First-principles data

Zr3Al3C5 (space group P63/mmc) by GGA-PBEsol => volume per atom 12 Å^3/atom
chalcopyrite CuAlS2 by r²SCAN => DOS effective mass of electrons mde 0.54 m0, valence-band DOS effective mass 1.46 m0, minimum CB to CB+1 separation ΔE_min around the CBM 0.02 eV, smallest principal value of the conduction-band effective mass tensor 0.34 m0, maximum directional electron effective mass 0.62 m0, energy separation between the CBM and the opposite-spin conduction band edge 0.00 eV; vs observed: electron mass = 0.12 m_e (single crystal, exciton reflectivity analysis)